Calculated properties

Calculations on B_N–Al_B in hexagonal boron nitride (at the measured lattice, charge -1, spin 1/2, about Cs symmetry, nucleus: B with 3 B at 1.62 to 1.82 Å and 1 Al at 1.91 Å, part of the defect and with the most spin) with hybrid DFT (HSE06) (remark: in a test radical the isotropic part was over 25% off the all-electron value) yield a smallest-magnitude principal value of the ¹¹B hyperfine tensor of 128 MHz, an intermediate-magnitude principal value of the ¹¹B hyperfine tensor of 130 MHz, a ¹¹B hyperfine tensor eigenvalue of largest magnitude of 226 MHz and a core-polarization correction to the ¹¹B Fermi-contact hyperfine coupling of -39.2 MHz. Calculations on the aqueous oxidation of the Si-H bond of Si(SiH3)F2-H (a cluster model of silicon) by peracetic acid with HF (3 further explicit waters, etchant at 1 mol/L, its parts already together, multistep oxidation) with ωB97M-V/SMD//B3LYP-D4 (remark: this method missed its lab check) yield a Gibbs free energy of association of the separated reactants into the reactant complex at 25 °C of 19.3 kJ/mol, a ΔG of the adduct intermediate with respect to the separate reactants at 25 °C of 36.7 kJ/mol, a ΔG(TS2) vs. separated reactants (O–H formation, Si–H and O–O scission, H transfer, 25 °C) of 77.7 kJ/mol and a Gibbs free energy change from the separated reactants to the product complex at 25 °C of -444.0 kJ/mol.